DFT results

1. 4H-silicon carbide, lithium substitutional on carbon, 4H structure, lithium relaxes away from the quasi-cubic carbon site to resemble an interstitial next to a vacancy, net charge -1, 1 × 10^20 defects/cm^3, ignoring scattering by free carriers, mean over all directions: HSE06 (partly with r2SCAN force constants) + T-matrix and Boltzmann transport (remark: the same calculation in r2SCAN missed its lab check on dopants that give free carriers; the defect's scattering is probably a little low; from a small supercell, whose images affect the defect strongly) reduction of the lattice thermal conductivity at 300 K 55 %, added thermal resistivity at 300 K 2.6 m K/kW
2. aluminum nitride, interstitial boron, defects of charge +1 at 1×10²⁰ cm⁻³, no scattering by free electrons or holes, mean over crystal directions: PBEsol (partly with r2SCAN force constants) + T-matrix and Boltzmann transport (remark: the same calculation in r2SCAN missed its lab check on dopants that give free carriers; the defect's scattering is probably a little low) reduction of the lattice thermal conductivity at 300 K 54 %, added thermal resistivity at 300 K 3.8 m K/kW